DFT results

monoclinic Sc3Ni7P4 (C2/m), point defect Pt_Ni (site 2 of 4), 1 in 14 | LDA (remark: doubtful: it includes the strain energy of another functional's geometry) | substitution energy: 0.2 eV
Zr5Ge3 (P63/mcm), Mn substituting for Zr (8-fold site), 1 in 20 | HSE06 | D(E) averaged from about 0.4 eV below to about 0.4 eV above E_F: 0.391 states/eV per atom | spin polarization ratio near the Fermi energy: -0.24 % | net spin magnetic moment per cell: 3.818 Bohr magnetons | largest atomic spin magnetic moment: 4.249 Bohr magnetons
CoCuIn3 (P3m1), (11-20) surface, 8.8 Å film | r2SCAN | average distance from each atom to its closest neighbor: 2.601 angstrom | film thickness t from the outermost nuclear positions: 6.973 angstrom | minimum interatomic distance: 2.538 angstrom
cubic Ti4P3 (I-43d), point defect S_P, 1 in 12 | PBEsol | substitution energy: -0.1 eV
tetragonal Mg3Ru (I4/mmm) | HSE06 | D(E) averaged from about 0.2 eV below to about 0.2 eV above E_F: 0.450 states/eV per atom
tetragonal Ta4FeCo (I422), (100)-oriented surface, 12.1 Å film | HSE06 (remark: doubtful: it includes the strain energy of another functional's geometry) | surface energy per unit area: 3.1 J/m²
MgYAu4Zn2, slab cut parallel to the (11-20) plane, about 9 Å thick, with Ag for the outermost Au | HSE06 | WF: 3.9 eV
rhombohedral Sc4Rh2PdZn (R-3m), point defect Ti_Sc (next to 1 Pd, 4 Rh and 3 Zn), 1 in 16 | r2SCAN | D(E) averaged from about 0.4 eV below to about 0.4 eV above E_F: 0.587 states/eV per atom
hexagonal SrPdAs (P6_3/mmc), (11-20)-oriented surface, 8.5 Å film | BLYP | D(E) averaged from about 0.2 eV below to about 0.2 eV above E_F: 0.857 states/eV per atom
tetragonal Ta3Nb4 (I4/mmm), (110)-oriented surface, 9.3 Å film | r2SCAN+SOC (remark: doubtful: it includes the strain energy of another functional's geometry) | surface energy per unit area: 2.4 J/m²
GdTaO4 (P2/c) | r2SCAN | computed largest E_g near the Fermi energy: 4.451 eV | computed energy separation between the highest filled and lowest empty states: 4.451 eV
tetragonal Cd3SnSe4 (I-42m), (100)-oriented surface, 15.6 Å film | r2SCAN | ionization potential (IP): 5.2 eV
Ag6ZnGa5 (C2/m), neutral Ag-on-Ga antisite (next to 6 Ag and 6 Ga), 36-atom cell, from the pure elements | PBEsol | ΔE_f: 0.0 eV
SrLaAgIn, (110) film, about 8 Å thick, with Al for the outermost In | r2SCAN | WF: 3.1 eV
rhombohedral SrPuO4 (R-3m) | HSE06 (remark: doubtful: the cells may be in different spin or electronic states, so their differences needn't come from the stated change) | D(E) averaged from about 0.4 eV below to about 0.4 eV above E_F: 0.154 states/eV per atom | spin polarization ratio near the Fermi energy: 100 % | largest atomic spin magnetic moment: 2.438 Bohr magnetons
trigonal Zr3NbGa2C2 (P3m1), point defect V_Ga^{0} (next to 6 Ga, 3 Nb and 3 Zr), 32-atom cell, from the pure elements | HSE06 (remark: doubtful: it includes the strain energy of another functional's geometry) | ΔE_f: 3.1 eV